According to HSE06, a neutral vacant silicon site (site 4 of 4) in ordered Sn₀.₂Si₀.₈ (Imma) (50-atom cell) has a calculated widest gap near the Fermi level of 0.288 eV and a calculated gap between filled and empty levels of 0.000 eV.
At the PBEsol0 level, AgCrTiS₄ (P2/m) shows a calculated widest gap near the Fermi level of 1.491 eV, a calculated gap between filled and empty levels of 1.491 eV and a largest spin moment on one atom of 2.921 μB.
According to HSE06, Pu4BiSb3 (Pm-3m) (remark: doubtful: it includes the strain energy of another functional's geometry) has an energy of mixing from PuBi and PuSb in the Fm-3m structure of -178.5 meV/atom.
At the MACE-MPA-0 (machine-learned potential) level, ordered Hf₂.₅Zr₀.₅Cu₅ (I4mm) shows a bulk modulus of 121 GPa.
According to PBEsol, Ba₄SiGe₃N₈ (P4̄) has a mean electron effective mass of 0.92 electron masses.
At the HSE06 level, the orthorhombic VIr (100) surface (8.6 Å film) shows a calculated band gap of 0.0 eV.
According to HSE06, the (001) surface of InSn (Pmmn) (20.1 Å film) has a work function of 4.1 eV.
At the MACE-MPA-0 (machine-learned potential) level, the RbKBrI (110) surface (P4/mmm) (10.4 Å film) shows a surface energy of 0.1 J/m².